Calculated properties

r²SCAN+rVV10 run on Mn2CoO6, 2D slab finished: largest spin moment on one atom = 2.678 μB
DFT-r2SCAN run on BaFe2H6 in P6/mmm, (10-11) surface, 6.2 Å film finished: largest spin moment on one atom = 2.698 μB
DFT-HSE06 run on HfFeIrGa in F-43m, (110) surface plane, 8.7 Å film finished: largest spin moment on one atom = 3.228 μB
DFT-PBEsol run on K2AuMnBr6 in P-1 finished: largest spin moment on one atom = 3.708 μB
WC run on rhombohedral potassium niobate in R3m, In_Nb, 1 in 7 finished: largest spin moment on one atom = 0.084 μB
DFT-r2SCAN run on SmTlS2 in R-3m, (11-20) surface plane, 4.1 Å film finished: largest spin moment on one atom = 5.042 μB
r²SCAN+rVV10 run on Ti4CoZn3 in P4/mmm, Co_Zn^{0} (next to 8 Ti and 6 Zn), 32-atom cell finished: largest spin moment on one atom = 1.674 μB
DFT-PBEsol run on Y2V2O7 in C2/m finished: largest spin moment on one atom = 0.774 μB
HSE06+D3(BJ) run on TaWV2S8 in P-6m2, P substituting for S (site 4 of 4), 1 in 24 finished: largest spin moment on one atom = 1.063 μB
r²SCAN+rVV10 run on Rb2AgCrCl6 in R-3, Se_Cl, 1 in 18 finished: largest spin moment on one atom = 2.855 μB
DFT-HSE06 run on double perovskite SFRO in I4/m (remark: doubtful) finished: largest spin moment on one atom = 4.096 μB
DFT-r2SCAN run on CsCuC2 in P42/mmc, v_Cu^{0}, 32-atom cell (remark: doubtful: differences from other cells or methods may come from unequal k-meshes, smearings or other settings) finished: largest spin moment on one atom = 0.147 μB
DFT-HSE06 run on MnCoSe2 in P-4m2, 2D slab, 2 layers (remark: doubtful) finished: largest spin moment on one atom = 4.087 μB
DFT-r2SCAN run on HNiOF in R3m, Pd_Ni, 1 in 7 finished: largest spin moment on one atom = 1.702 μB
DFT-PBEsol run on iron(II,III) oxide (Fe3O4) in I41/amd (remark: doubtful: a reported test of magnetic order or of stability may not show what is said of it) finished: largest spin moment on one atom = 3.357 μB [experiment: Fe3O4 (Fd-3m): ordered moment 4 μB (powder, for Fe, 298 K, A (tetrahedral) site, room temperature uncertain)]
r²SCAN+D3(BJ)-ATM run on karrooite (magnesium dititanate), W_Mg, 1 in 6 (remark: doubtful: differences from other cells or methods may come from unequal k-meshes, smearings or other settings) finished: largest spin moment on one atom = 0.912 μB
DD-PBE0 run on perovskite lanthanum yttrium oxide, Sr_Y, 1 in 8 (remark: doubtful: the run may have ended in a false, metastable or unconverged electronic or spin state) finished: largest spin moment on one atom = 0.203 μB
DFT-PBEsol run on CsLaMnCl6 in P312 finished: largest spin moment on one atom = 4.443 μB
r²SCAN+D3(BJ)-ATM run on CaIr2O6 in P-31m, (10-11) surface, 13.2 Å film (remark: doubtful) finished: largest spin moment on one atom = 0.883 μB
r²SCAN+rVV10 run on Co2V2O7 in C2/m, (010) surface, 8.5 Å film finished: largest spin moment on one atom = 2.609 μB
DFT-HSE06 run on Ca2FeReO6 in P21/c, (010) surface plane, 8.3 Å film (remark: doubtful) finished: largest spin moment on one atom = 3.986 μB
PBEsol+D3(BJ) run on K2Cu3Ge5O14 in P-1 finished: largest spin moment on one atom = 0.598 μB
r²SCAN+rVV10 run on Rb3NaW2O8 in P-3m1, Cl_O (2-fold site), 1 in 24 (remark: doubtful: differences from other cells or methods may come from unequal k-meshes, smearings or other settings) finished: largest spin moment on one atom = 0.273 μB
r²SCAN+rVV10 run on CuFeI4 in C2 finished: largest spin moment on one atom = 3.714 μB